DFT results

DFT (r2SCAN) run on low-density non-crystalline InGaZnO4 (mass density 5.53 g/cm³), O atom (bonded to 2 In and 1 Ga; 2.66 Å from the defect) at interstitial H (charge +1; as a hydroxyl; nearest metals In at 2.5 Å, Zn at 2.6 Å, Zn at 2.8 Å, Ga at 2.9 Å and Zn at 3.2 Å) (remark: not checked against measurements; a learned potential made the glass; without the cell's charged background, about 0.2 eV higher per unit of positive charge; with the core hole its sign may differ) finished: O 1s BE shift (initial state only) vs. mean O BE of the defect-free film = -0.29 eV, O 1s binding energy shift in the initial-state approximation, relative to the same atom without the defect = 0.22 eV
PBEsol + harmonic transition-state theory on rescaled r2SCAN geometries and vibrations run on titanium trialuminide (TiAl3) in I4/mmm, No. 139, interstitial F (F_i) diffusion, in the fastest direction, within the (001) plane (remark: not checked against measurements) finished: base-10 logarithm of the diffusivity D (m²/s) at 100 °C = -9.5, base-10 logarithm of the diffusivity D (m²/s) at 400 °C = -8.3, base-10 logarithm of the diffusivity D (m²/s) at 800 °C = -7.8, diffusion activation energy Q (from the slope of the Arrhenius plot at 400 °C) = 0.20 eV, common logarithm of the diffusion frequency factor D₀ in m²/s at 400 °C = -6.9
LAK + Landauer transport run on N at the Σ5 (310)[001] symmetric tilt grain boundary in bcc Mo, interstitial, 3.19 solute atoms per nm² (remark: the same calculation in r2SCAN missed its lab check on pure metals' clean boundaries) finished: RA_doped − RA_clean = 0.338 fΩ m², RA product = 1.04 fΩ m², average probability of electron reflection = 55.2 %, Landauer–Büttiker conductance per unit area = 0.5304 ×10¹⁵ S/m²
DFT (r2SCAN) run on amorphous In-Ga-Zn oxide (In:Ga:Zn = 5:1:3), In atom (bonded to 5 O; 2.09 Å from the defect) at an O vacancy (charge +2; the missing O was bonded to 4 In; nearest metals In at 2.1 Å, In at 2.4 Å, In at 2.5 Å, In at 2.6 Å and Zn at 3.7 Å) (remark: not checked against measurements; a learned potential made the glass; without the cell's charged background, about 0.2 eV higher per unit of positive charge; with the core hole its sign may differ) finished: In 1s BE shift (initial state only) vs. mean In BE of the defect-free film = 0.25 eV, In 1s binding energy shift in the initial-state approximation, relative to the same atom without the defect = 0.10 eV
HSE06+rVV10 on r2SCAN+rVV10 geometries run on one Ni atom on free-standing monolayer h-BN with a single B vacancy (remark: the same calculation in r2SCAN+rVV10 missed its lab check) finished: E_ads at the most favorable site, referenced to the isolated atom, positive for binding = 7.56 eV, transition-state energy for penetration relative to the free atom = -6.71 eV, ΔE at the most stable site, relative to an adatom on the defect-free sheet = -7.33 eV, energy of the penetration transition state referenced to the adatom on the pristine sheet = -6.48 eV
r2SCAN+rVV10 on rescaled rev-vdW-DF2 geometries run on Ni substituting for one Al atom in the top layer of Al/Rh-terminated RhAl(110) (remark: the same calculation in rev-vdW-DF2 missed its lab check on pure metals) finished: Ni-for-Al replacement energy (reference states: ferromagnetic solid for Ni, elemental solid for Al) = 2.54 eV, energy of segregation from the corresponding site 4.3 Å deep to this site (negative if favorable) = 0.14 eV
DFT (PBEsol) run on perovskite-type SrHfO3 with 1 Sr atom and 1 O atom removed from a cell of 8 formula units, lowest arrangement found, stress-free, space group Pm, pseudocubic axes a ≤ b ≤ c, single domain at 0 K and fixed strain (remark: the same calculation in r2SCAN+rVV10 missed its lab check) finished: average static dielectric constant = 26.1, a-axis static dielectric constant = 26.4, static permittivity in the b direction = 25.3, static dielectric constant along c = 26.7
hybrid DFT (HSE06) run on Hf0.5Zr0.5O2/SiO2 on Si(001), Zr atom (bonded to 6 O at 1.98 to 2.39 Å; 3.7 Å into the amorphous Hf0.5Zr0.5O2 from the SiO2/Hf0.5Zr0.5O2 interface nearest the channel's lower face) in a stack (remark: one small model of the interface) finished: q_IAO(Zr) in the ground state = 1.62 e
rev-vdW-DF2//r2SCAN+rVV10 run on clean Ru(0001), reaction HfCl4 → HfCl3* + Cl* at a full inhibitor layer of benzenethiol (bound by PhSH → C6H5* + S* + ½ H2; 1.9 per nm²), 1.57 nm² cell (remark: not checked against measurements; the inhibitors move aside, over an unknown barrier) finished: energy of the adsorbed products relative to the separated reactants = -0.48 eV
transition-state theory on r2SCAN+rVV10 run on SiOCN (amorphous, 11 at% H, model formula Si40O40N18C10H14), reaction Si-O + H2 → Si-H + H-O of one molecule with one Si-O bond, at one 1.68 Å bond picked for a low transition state, with the attacked Si bonded to 2 O, 1 N and 1 C, and the leaving O to 2 Si at an angle of 153° to the bond (remark: not checked against measurements; the glass is a bond-switching model; may be several orders of magnitude too high; no tunnelling or back reaction) finished: log10 of the rate constant in s⁻¹ from the pre-reaction complex at 25 °C = -19.8, log₁₀ k_eff (effective rate per bond in s⁻¹, equilibrium with 1 bar gas, 25 °C) = -23.2
DFT (r2SCAN) run on Si in Fd-3m, interstitial C at the perfect 60° dislocation, Burgers vector 1/2⟨110⟩, line along ⟨110⟩, glide plane (111), core structure: glide set, with a 5/7 ring and its core atoms paired along the line, one defect per 15.4 Å of line (remark: not checked against measurements) finished: charge transition level ε(+1/0) in the bulk, relative to the VBM = 0.12 eV, charge transition level ε(0/-1) in the bulk, relative to the VBM = 0.69 eV
r2SCAN-D4//ωB97X-D3(BJ) run on dissociative electron ionisation of an isolated HSO2 molecule into S(O)H⁺, atomic oxygen and 2 outgoing electrons (remark: not checked against measurements) finished: thermochemical threshold at 0 K = 14.27 eV
PBEsol ΔSCF on r2SCAN+rVV10 geometries run on β-Si3N4(0001) (6.0 NH2/nm², 6.0 NH/nm²), Si atom (in SiH2; bonded to 2 H, and to N of the surface) of the adsorbed product of the step N-SiH3* + H → N-SiH2* + H2 (earlier: SiH3(NiPr2) binds at N-H and loses NiPr2 as HNiPr2), coverage 0.67 per nm² (remark: its lab check passed, but had no case like this; the product may have lower forms; less sure, as electrons probably drifted into a level that the hole pulls down) finished: Si 2p3/2 XPS binding energy referred to the vacuum level of the surface before adsorption and calibrated to a single measured peak = 104.63 eV, ΔEB(Si 2p3/2) relative to the substrate line = 0.08 eV
ωB97M-V//ωB97X-D3(BJ) run on the gas-phase dissociation SnMe2F⁻ → SnMe2⁻ + F (remark: not checked against measurements) finished: dissociation energy (T = 0 K) = 5.44 eV
DFT (r2SCAN) run on w-GaN:Sb with Sb at 25% of cation sites, stress-free, one quasi-random Ga36Sb12N48 cell (remark: not checked against measurements) finished: clamped static relative permittivity perpendicular to the c axis = 21.97, low-frequency dielectric constant for E ∥ c, clamped cell = 18.38
rev-vdW-DF2//r2SCAN+rVV10 run on clean Cu(111), reaction Hf(OtBu)4 → C16H35HfO4* + H* (by C-H scission; Hf(OtBu)4 = tetrakis(tert-butoxo)hafnium) at a full inhibitor layer of aniline (bound by aniline → C6H6N* + ½ H2; 5.4 per nm²), 1.48 nm² cell (remark: not checked against measurements; a surface atom is drawn up, over an unknown barrier; from a constrained structure, not a true saddle) finished: ETS − E(separated reactants) = 2.86 eV, activation energy from the adsorbed state = 3.50 eV, transition-state destabilization by the inhibitor (positive if raised), inhibited minus uninhibited surface at their respective best sites = 2.39 eV
optB88-vdW//rev-vdW-DF2 run on B6C in Cmcm, No. 63 (remark: not checked against measurements) finished: ΔHf = -0.1 eV per atom
ωB97M-V/SMD//B3LYP-D4 run on In(OH)2(H2O)–NH2 + H2O (aqueous In–N cleavage, InN cluster model), 3 further explicit waters, in pure water, hydrolysis (remark: this method missed its lab check; the change with temperature is unreliable; the metal has fewer neighbors than in many solids, so may react far more easily than its film; the metal may hold too few waters; ωB97M-V's barriers on metals are below measured ones) finished: activation free energy at 80 °C (largest rise from the reactants or any earlier minimum) = 48.0 kJ mol⁻¹, log10 k (Eyring, per bond, k in s⁻¹, 80 °C, pure water) = 5.8, activation free energy at 160 °C (largest rise from the reactants or any earlier minimum) = 61.6 kJ mol⁻¹, log10 k (Eyring, per bond, k in s⁻¹, 160 °C, pure water) = 5.5
PBE0-D3(BJ) run on gas-phase reaction RuHI2 → RuI + HI finished: magnitude of the imaginary frequency at the transition state = 684 cm^-1, d(Ru-H) of the breaking bond in the transition state = 2.677 Å, d(Ru-I) of the breaking bond in the transition state = 2.679 Å, I···H separation in the TS structure for the nascent bond = 1.646 Å
harmonic transition-state theory on r2SCAN+rVV10//rev-vdW-DF2 run on cyclo[CH(SiH3)CHCHCHCH]* → Cp* + SiH3* on Ni-terminated δ-Ni2Si(100) (* = adsorbed, axes b < a < c) (remark: the same calculation in rev-vdW-DF2 missed its lab check on barriers; it probably has a faster way to split) finished: log₁₀ of the forward rate constant kf (s⁻¹) at 200 °C = 0.8, log₁₀ of the forward rate constant kf (s⁻¹) at 300 °C = 3.2, log₁₀ of the forward rate constant kf (s⁻¹) at 400 °C = 4.9, log10 of the reverse rate constant in s⁻¹ at 300 °C, per site at unit coverages = -1.4, log10 γ at 300 °C, γ = reaction probability per gas-surface collision = 0.0
r2SCAN+rVV10//rev-vdW-DF2 run on splitting of surface-bound PO into adsorbed oxygen and phosphorus atoms on Ir(111) (remark: the same calculation in rev-vdW-DF2 missed its lab check) finished: activation energy from the adsorbed reactant = 1.64 eV
rev-vdW-DF2 + harmonic transition-state theory run on inward hopping of F at the Rh (111) facet, 1.8 F atoms/nm², from its most stable site on the surface to that 2.15 to 4.3 Å deep (remark: not checked against measurements; the saddle leads to a state with a displaced host atom) finished: log10 of the rate coefficient in 1/s at 200 °C = -60.9, log10 of the rate coefficient in 1/s at 300 °C = -48.2, log10 of the rate coefficient in 1/s at 400 °C = -39.3
DFT (LDA) run on Y-Ta co-doped m-HfO2 (P21/c), 3.12 cat% Y and 3.12 cat% Ta, stress-free, one quasi-random Hf30YTaO64 cell (remark: not checked against measurements) finished: calculated energy band gap (counting any defect levels) = 3.6 eV
ωB97M(2) with measured sublimation enthalpies and rev-vdW-DF2's formation energy of the solid run on reaction Co(acac)2(g) + 2/3 Si3H8(g) → CoSi2(s) + 2 CH3CCH(g) + 2 HCHO(g) + 2 CO(g) + 11/3 H2(g), acac: acetylacetonate (remark: the same calculation in ωB97M-V missed its lab check) finished: ΔH(298 K) of reaction = 5.34 eV